zirconium germanate (ZrGeO4) [Cmmm, #65], (010) face, 6.8 Å film / rigid-ion Morse (force field) / surface energy γ: 2.03 J/m2
Ag-Pb compound AgPb [Pm-3m, #221], (110) face, 12.9 Å film / PBEsol (remark: doubtful: it includes the strain energy of another functional's geometry) / surface energy γ: 0.55 J/m2